C10H18Al2N2O12 in C2 by r²SCAN+rVV10 => a-axis hole mass mh,a 5.3 m0, hole effective mass along the b axis 8.0 m0